DFT results

SbO2F (C2/m) was studied in r²SCAN+rVV10, where its ΔHf equals -1.73 eV per atom.
Within DFT-PBE, Rb2AcUSe4 (R-3m) is found to have a ΔHf of -1.49 eV per atom.
Within DFT-r2SCAN, Y2Pt3Cu14 (R3m) is found to have a magnetization M of 0.00 μ_B/atom.
Within DFT-r2SCAN, Fe2CrVO6 (R3) is found to have a largest atom-resolved magnetic moment of 3.73 Bohr magnetons, a spontaneous magnetization of 0.59 T and an energy of the lowest non-ferromagnetic order relative to the ferromagnetic state of -63 meV per magnetic atom.